With rSCAN, we obtain for a neutral Li-on-Te antisite defect in tetragonal KLiTe in P4/nmm (under +1.5% of biaxial strain in the (001) plane, 24-atom cell) a net spin magnetic moment per cell of 1 μ_B and a largest on-site spin moment of 0.056 μ_B.
With DFT (PBE), we obtain for tetragonal TiNbO4 in P-42_1m a V/N of 11.5 A^3/atom.
With DFT (PBE), we obtain for In substituting for Ta in a sheet of TaS2 (8.33% In) an average DOS within approximately ±0.4 eV of the Fermi level of 0.439 states/eV per atom.
Calculations on a (100) slab of orthorhombic La2PtAlSi2 in Imm2 (4.3 Å film) with DFT (PBE) yield a ⟨dNN⟩ of 2.647 angstrom, a film thickness measured between the outermost atomic centers of 3.092 angstrom and a shortest interatomic distance of 2.416 angstrom.
With PBE+D3, we obtain for LiCuAgTeS3I in P1 a conduction-band effective mass of 0.40 mₑ.
Calculations on WMoN2 in Pnnm with DFT (PBEsol) yield an average DOS within approximately ±0.2 eV of the Fermi level of 0.441 states/eV per atom.
Calculations on triclinic Ga2BSbP2 in P1 with DFT-LDA yield a mean nearest-neighbour distance of Sb of 2.267 angstrom.
With DFT (PBE), we obtain for a (001) slab of rutile SnO2 in P4_2/mnm (8.1 Å film) a specific surface energy of 1.83 J m⁻².
With DFT (PBEsol), we obtain for substitutional Sb on the Sn site (site 2 of 2) in orthorhombic AuCuSn8 in C222 (4.17% Sb) an a of 6.457 angstrom, a b of 11.64 angstrom, a cell length c of 6.409 angstrom, a mean dopant–neighbour distance over the 4 closest atoms of 2.938 angstrom and a relative change in mean atomic volume of -0.079 %.
With r2SCAN meta-GGA, we obtain for a (010) slab of orthorhombic LaAu in Cmcm (11.4 Å film) a work function Φ of 2.75 eV.
With DFT (PBE), we obtain for Hf substituting for Nb (site 2 of 3) in Nb4AsP3 in C2 (12.5% Hf) an a of 4.791 angstrom, a b of 11.61 angstrom, a cell length c of 4.792 angstrom, a mean dopant–neighbour distance over the 6 closest atoms of 2.621 angstrom and a relative change in mean atomic volume of 1.689 %.
Calculations on monoclinic HfTaSe4 in C2/m with optB88-vdW (remark: doubtful: it includes the strain energy of another functional's geometry) yield a ΔHf of -1.06 eV per atom.
With rSCAN, we obtain for a neutral Sn vacancy in orthorhombic ordered Sn0.5Ge0.5O2 in Pmn2_1 (24-atom cell) a net spin magnetic moment per cell of 4 μ_B and a largest on-site spin moment of 0.636 μ_B.
Calculations on a neutral N vacancy (next to 1 Ge) in MgGeN2 in P3m1 (36-atom cell, from the pure elements) with vdW-DF2 (remark: doubtful: it includes the strain energy of another functional's geometry) yield a defect formation enthalpy ΔHf of 1.74 eV.
Calculations on monoclinic Al4P2AsSb in Cm with HSE06@PBE yield a calculated lowest direct bandgap of 1.528 eV.
With r2SCAN meta-GGA, we obtain for rhombohedral ordered Mg0.5Zn0.5S in R3m a conduction-band effective mass of 0.22 mₑ.
With DFT (PBEsol), we obtain for orthorhombic In6P5As in C222 a calculated width of the largest electronic gap close to EF of 0.394 eV and a calculated electronic gap between occupied and empty levels of 0.394 eV.
Calculations on rhombohedral K4BePAs in R3m with DFT-LDA (remark: doubtful: it includes the strain energy of another functional's geometry) yield a ΔHf of -0.43 eV per atom.
With DFT (PBEsol), we obtain for a (11-20) slab of rhombohedral Si5CGe4 in R3m (5.6 Å film) a work function Φ of 4.71 eV.
Calculations on a (100) slab of orthorhombic ordered Ge0.5Si0.5O2 in Pmn2_1 (5.6 Å film) with DFT (PBEsol) (remark: doubtful) yield a specific surface energy of 1.15 J m⁻².
Calculations on a (11-20) slab of trigonal ordered Sn0.25Si0.25Ge0.5 in P3m1 (6.2 Å film, hydrogen-capped) with DFT (PBEsol) yield a distance between the slab's top and bottom atomic planes, not counting H of 4.284 angstrom and a shortest distance between non-H atoms of 2.402 angstrom.
With DFT (PBE), we obtain for a (11-20) film of NiTe (about 8 Å thick) an average DOS within approximately ±0.2 eV of the Fermi level of 0.641 states/eV per atom.
Calculations on a sheet of monoclinic BiSb3Se2Te4 in Pm (2 layers) with PBE+D3(BJ) (remark: doubtful) yield an electron affinity of 4.12 eV.
With WC, we obtain for a (10-10) slab of hexagonal ZrN in P6_3/mmc (5.5 Å film) (remark: doubtful: it includes the strain energy of another functional's geometry) a specific surface energy of 2.26 J m⁻².
Calculations on 4H-NbSe2 with rev-vdW-DF2 yield an average DOS within approximately ±0.4 eV of the Fermi level of 0.742 states/eV per atom.
Calculations on the (0001) surface of InAl3 in P63/mmc (12.8 Å film) with AM05 yield an average DOS within approximately ±0.2 eV of the Fermi level of 0.458 states/eV per atom.
With DFT (PBEsol), we obtain for a (100) slab of monoclinic ordered W0.5Mo0.5Si2 in C2/m (3.9 Å film) a ⟨dNN⟩ of 2.493 angstrom, a film thickness measured between the outermost atomic centers of 2.453 angstrom and a shortest interatomic distance of 2.453 angstrom.
With PBE+D3, we obtain for substitutional Ge on the Al site in trigonal InGaAlN3 in P3m1 (1 in 4) (remark: doubtful: it includes the strain energy of another functional's geometry) a substitutional energy of 3.37 eV.
Calculations on orthorhombic Al2ZrO5 in Cmcm with rigid-ion Morse (force field) yield a V/N of 11.2 A^3/atom.
Calculations on the (100) surface of KGaF4 in I-4m2 (7.4 Å film) with DFT (PBEsol) (remark: doubtful: the pseudopotential, basis or grid may have caused an error) yield a specific surface energy of -0.04 J m⁻².
Calculations on a neutral S-on-Mo antisite in a sheet of MoW2S6 (36-atom cell) with HSE06 hybrid DFT yield an ionization potential (IP) of 5.69 eV.
Calculations on Ti2ZrSnO8 in I-4 with DFT (PBEsol) yield a crystallographic density Dx of 5.635 g/cc, a ⟨dNN⟩ of 1.895 angstrom, an a of 4.930 angstrom, a cell length c of 10.52 angstrom, an average bond length from Zr to its 8 closest atoms of 2.198 angstrom and an average bond length from Sn to its 8 closest atoms of 2.200 angstrom.